We ran r2SCAN+rVV10 on the reaction O-GaCl2* + H2O → O-GaCl(OH)* + HCl (co-reactant's ligand exchange; following O-H* + GaCl3 → O-GaCl2* + HCl; the grafted Ga is bonded to one O and one OH of the surface) on hydroxylated rutile SnO$_{2}$(110) at terminal and bridging OH coverages of 4.7 and 4.7 per nm² (1.29 nm² cell) (remark: sensitive to the slab's thickness) and found that its Bader partial charge of the reacting gallium atom at the transition state is 1.89 e, its Bader partial charge of the reacting chlorine atom at the transition state is -0.66 e, its Bader partial charge of the reacting oxygen atom at the transition state is -1.23 e and its Bader partial charge of the reacting hydrogen atom at the transition state is 0.54 e. We ran r2SCAN+rVV10 on the reaction NH3(g) → NH2* + H* (dissociative adsorption; NH2 goes to the Ga atom and H to the N atom) at two bonded surface atoms (bare Ga and bare N) on −1.5% biaxially strained clean GaN(10$\bar{1}$0) (1.28 nm² cell) and found that its Bader partial charge of the reacting gallium atom at the transition state is 1.69 e and its Bader partial charge of the reacting hydrogen atom at the transition state is 0.50 e. We ran r2SCAN+rVV10 on the reaction C2H5* + H* → C2H6(g) (recombinative desorption) at two bonded surface atoms (Ga-C2H5 and As-H) on otherwise clean A-face GaAs(111) in the 2×2 reconstruction (1.66 nm² cell) and found that its Bader partial charge of the reacting gallium atom at the transition state is 0.82 e, its Bader partial charge of the reacting arsenic atom at the transition state is -0.49 e, its Bader partial charge of the reacting hydrogen atom at the transition state is -0.03 e and its Bader partial charge of the reacting carbon atom at the transition state is -0.32 e.